Computed values

r²SCAN with spin-orbit coupling gives Na1 Pt2 Se3 (P63mc, no. 186) a CBM spin splitting (r2SCAN) of 0.000 meV, a r²SCAN linear spin-splitting constant α_CBM of 0.07 eV Å, a Rashba character of the spin texture around the conduction band minimum in r²SCAN of 61 %, a single-axis share of the spin texture at the conduction band minimum in r²SCAN of 99 %, an overall proportion of CBM spin polarization along one axis from r2SCAN of 50 % and a valley splitting energy at the top of the valence band with the r2SCAN meta-GGA of 0.000 meV.

r²SCAN with spin-orbit coupling gives Al1 Bi6 O36 Y17 (P1, no. 1) a CBM spin splitting (r2SCAN) of 22 meV, a r²SCAN linear spin-splitting constant α_CBM of 0.13 eV Å, a Rashba character of the spin texture around the conduction band minimum in r²SCAN of 5 %, a single-axis share of the spin texture at the conduction band minimum in r²SCAN of 71 %, an overall proportion of CBM spin polarization along one axis from r2SCAN of 69 % and a valley splitting energy at the top of the valence band with the r2SCAN meta-GGA of 0.000 meV.

r²SCAN with spin-orbit coupling predicts that Ag1 Ga1 S1 Te1 (Cc, no. 9) has a CBM spin splitting (r2SCAN) of 10 meV, a r²SCAN linear spin-splitting constant α_CBM of 0.53 eV Å, a Rashba character of the spin texture around the conduction band minimum in r²SCAN of 93 %, a single-axis share of the spin texture at the conduction band minimum in r²SCAN of 71 %, an overall proportion of CBM spin polarization along one axis from r2SCAN of 71 % and a valley splitting energy at the top of the valence band with the r2SCAN meta-GGA of 0.000 meV.

r²SCAN with spin-orbit coupling gives AgZnGaTe3 (Cm) a CBM spin splitting (r2SCAN) of 0.000 meV, a r²SCAN linear spin-splitting constant α_CBM of 0.36 eV Å, a Rashba character of the spin texture around the conduction band minimum in r²SCAN of 75 %, a single-axis share of the spin texture at the conduction band minimum in r²SCAN of 77 %, an overall proportion of CBM spin polarization along one axis from r2SCAN of 77 % and a valley splitting energy at the top of the valence band with the r2SCAN meta-GGA of 0.000 meV.